DFT results

| Compound | System | Theory | Remark | Result |
|---|---|---|---|---|
| OH-terminated α-Al2O3(0001) with 15.3 bridging OH nm⁻² | band of the O-H stretch of weakly hydrogen-bonded OH bonded to two Al (2 modes per cell) at the reacting site before the step O-H* + (O)2MoF4* → (O)3MoF3* + HF (earlier: MoF6 binds at O-H and loses F as HF, then the grafted group loses F as HF to another O-H), 1.4 nm² surface cell | r²SCAN+rVV10 | - | bond length averaged over the stretching bonds 0.962 Å; Cartesian IFC between the bonded atoms in the bond direction 49.2 eV/Å²; length of the H···F hydrogen bond 2.24 Å |
| α-cristobalite SiO2(101) with 4.9 NH2 per nm² | band of the antisymmetric Si-C stretch of CH3 bonded to Si (mixed with the symmetric Si-N stretch of NH bonded to two Si; the higher in wavenumber of 2 such; one mode per cell) at the reacting site after the step N-H* + SiMe3(NMe2) → N-SiMe3* + HNMe2, 1.6 nm² cell | r²SCAN+rVV10 | one of several forms of this termination; the product may have lower forms | bond length averaged over the stretching bonds 1.869 Å; Cartesian IFC between the bonded atoms in the bond direction 14.8 eV/Å²; band composition (share of the assigned motion) 34 % |
| hydroxylated monoclinic HfO2(-111) with terminal and bridging OH densities of 2.3 and 2.3 nm⁻² respectively | band of the Hf-O stretch of OH bonded to two Hf (mixed with the antisymmetric Hf-O stretch of O bonded to four Hf; antisymmetric Hf-O stretch of O bonded to C and two Hf; one mode per cell) at the reacting site after the step O-H* + Hf(OMe)4 → O-Hf(OMe)3* + MeOH, 1.3 nm² surface cell | rev-vdW-DF2 | the product may have lower forms | bond length averaged over the stretching bonds 2.111 Å |
| saturated GaN(10-10) with one Ga–NH2 bond per topmost Ga and one N–H bond per topmost N | band of the N-H stretch of hydrogen-bonded NH2 bonded to Ga (one mode per cell) at the reacting site after the step N-H* + SiMe3(NMe2) → N-SiMe3* + HNMe2, 1.0 nm² surface cell | rev-vdW-DF2 | the product may have lower forms | bond length averaged over the stretching bonds 1.031 Å |